Calculated properties

compound  space group  method  result
triclinic Au(SeO<sub>3</sub>)Cl  P-1  r2SCAN+rVV10  D<sub>calc</sub> 5.67 g/cm³; energy above the convex hull of competing phases -20 meV per atom; cohesive energy 3.30 eV atom⁻¹
spiroffite (Mn<sub>2</sub>Te<sub>3</sub>O<sub>8</sub>)  -  HSE  max. atomic moment 4.19 Bohr magnetons; magnetic polarization J 0.00 T; min(E<sub>non</sub>-FM) − E<sub>FM</sub> -13 meV per magnetic atom